With LAK + Landauer transport, we obtain for the H-doped (112̄1)[11̄00] symmetric tilt grain boundary in hcp Ru (interstitial, 1.19 solute atoms/nm²) (remark: the same calculation in r2SCAN missed its lab check on pure metals' clean boundaries; the solute hardly binds there; the solute's site lies off the boundary plane; may not be converged) a specific resistance added to the clean boundary's of 0.010 fΩ m², a specific resistance of 0.408 fΩ m², a mean electron reflection probability of 39.1 % and a Landauer conductance per area of 0.9566 ×10¹⁵ S/m².
With LAK + Landauer transport, we obtain for C at the Σ17 (530)[001] symmetric tilt grain boundary in bcc Mo (interstitial, 3.46 solute atoms per nm²) (remark: the same calculation in r2SCAN missed its lab check on pure metals' clean boundaries; the solute changed the boundary's structure; may not be converged) a specific resistance added to the clean boundary's of -0.063 fΩ m², a specific resistance of 0.874 fΩ m², a mean electron reflection probability of 50.3 % and a Landauer conductance per area of 0.5752 ×10¹⁵ S/m².
Calculations on F at the asymmetric 52.2° grain boundary (3 -4 0)/(2 -11 10) (Σ75) in fcc Cu (lowest arrangement found, 2.09 solute atoms per nm²) with PBEsol + Landauer transport (remark: the same calculation in r2SCAN missed its lab check on pure metals' clean boundaries; includes any change in the boundary's own structure) yield a specific resistance added to the clean boundary's of 0.134 fΩ m².